Calculated properties

When a Ge dangling bond (backed by two O and one Ge) with B in place of the Ge near the interface of GeO2 on Ge(001) (model 2) (1.2 Å into the amorphous GeO2 from interface 1) is calculated with DFT-HSE06 (remark: one site in one model; not checked against measurements), the passivation reaction energy (negative if exothermic) exchanging atoms with α-rhombohedral B and Ge (Fermi level at mid-gap of Ge) is -2.12 eV.